Calculated properties

crystal & symmetry & system & expt. & functional & remark & result \\
\hline
GeAs2Te4 & R-3m & sheet, 2 layers & - & r2SCAN+rVV10 & - & mean distance to the nearest neighbour 2.869 Å; height between the outermost atoms 23.81 Å; mean spacing of the layers 13.48 Å \\
Ba$_5$Ge$_2$Bi & Fmmm & arsenic-on-germanium substitution, 1 of 8 replaced & - & r2SCAN+SOC & doubtful: it includes the strain energy of another functional's geometry & substitution energy -1.5 eV \\
NiAgAl3 & P3m1 & neutral Ag-on-Ni antisite, 45-atom cell, from the pure elements & - & HSE06 & doubtful: it includes the strain energy of another functional's geometry & defect formation energy 2.0 eV \\
CuNi$_3$ & P4/mmm & (110) surface, slab thickness = 3.5 Å & - & PBEsol & - & surface energy 2.4 J/m² \\
2H-silicon carbide & P6$_3$mc & - & SiC (phase not stated): longitudinal speed of sound 12.2 km/s (ceramic, density 3.1 g/cm3, acoustic microscopy pulse echo), transverse speed of sound 7485 m/s (ceramic), Debye temperature 1200 K (298 K); SiC (α, P63mc): Poisson's ratio 0.16 (ceramic, 1% voids, 3.177 g/cm3) & r2SCAN & - & elastic constant C44 165.7 GPa; Poisson's ratio (Hill average) 0.157; longitudinal speed of sound in a polycrystal 12.42 km/s; transverse speed of sound in a polycrystal 7.924 km/s; elastic Debye temperature 1191 K \\
Mg2InGa & P4/mmm & neutral In-on-Mg antisite, 32-atom cell, from the pure elements & - & rVV10 & - & defect formation energy 0.4 eV \\
Hf4Fe & - & (100) film, about 12 Å thick & - & PBEsol & - & work function 3.7 eV \\
Zn$_9$Zr$_2$Y & R-3m & - & - & r2SCAN & - & volume 17 Å³ per atom \\
SnZrS$_2$Se$_2$ & Pmn2$_1$ & nanosheet, 3 ML & - & rVV10 & - & cleavage energy 0.4 J/m² \\
Sn$_4$AuIr & P4/mmm & (101) surface, slab thickness = 11.3 Å & - & PET-OMat-S (machine-learned potential) & - & surface energy 0.4 J/m² \\
Ca6Sn2NF & I4/mmm & As substituting for Sn, 1 in 6 & - & LDA & doubtful & net spin moment of the cell 0.001 μB; largest spin moment on one atom 0.000 μB \\
Pb$_4$SSe$_2$Te & P4/mmm & - & - & r2SCAN & - & energy of formation -0.6 eV per atom \\
Ru$_2$B$_3$ & P6$_3$/mmc & lead-on-ruthenium substitution, 1 of 16 replaced & - & r2SCAN & - & lattice constant a 2.939 Å; lattice constant c 12.89 Å; mean distance from the doped site to its 7 nearest neighbours 2.415 Å; change in volume per atom 3.080 % \\
PbMgSe$_2$ & C2/m & phosphorus-on-selenium substitution (next to 3 Mg and 3 Pb), 1 of 16 replaced & - & AM05 & doubtful: it includes the strain energy of another functional's geometry & substitution energy 2.0 eV \\
NiNb$_4$As & P4/mcc & tantalum-on-niobium substitution, 1 of 16 replaced & - & LDA & - & density of states within about 0.4 eV of the Fermi level 0.881 states/eV per atom \\
Zn$_2$Ba & Imma & (110) surface, slab thickness = 4.2 Å & - & PET-MAD-S 1.6 (machine-learned potential) & - & surface energy 0.5 J/m² \\
GaCu$_2$Zr & Fm-3m & (110) surface, slab thickness = 6.5 Å & - & rev-vdW-DF2 & - & calculated band gap 0.0 eV \\
Ga$_3$InFe$_2$Se$_8$ & C2 & - & - & r2SCAN & - & net moment 0.6 μB per atom \\
AlGaSeS & P-3m1 & nanosheet, 4 ML & - & HISS & - & calculated band gap 2.5 eV \\
AlW$_6$Ta & P4/mmm & neutral aluminum vacancy, periodic cell with 32 atoms & - & HSE06 & - & density of states within about 0.4 eV of the Fermi level 0.540 states/eV per atom \\
Cd$_2$Mg$_2$SeTe$_3$ & R3m & vanadium-on-cadmium substitution (next to 4 Te), 1 of 8 replaced & - & PBEsol & - & substitution energy 1.7 eV \\
Cu$_2$Pd$_5$Hf & C2/m & neutral copper vacancy, periodic cell with 32 atoms & - & PBEsol & - & density of states within about 0.4 eV of the Fermi level 0.345 states/eV per atom \\
La$_3$Se$_2$S & P-3m1 & neutral sulfur vacancy, 24-atom supercell, elemental reference states & - & PBEsol & - & defect formation energy 4.9 eV \\
AgIrMoW & Pmma & - & - & HSE06 & - & calculated band gap 0.0 eV \\